DFT results

Sr$_3$Ni$_4$Cu$_2$P$_6$ (Immm, orthorhombic) by r²SCAN with the coupling to phonons => Sommerfeld coefficient γ in r2SCAN, with any correction for spin-orbit coupling 26.68 mJ/(mol K²)
orthorhombic YNiO$_3$ perovskite by DFT (r2SCAN) => shear modulus 89 GPa, Young's modulus 233 GPa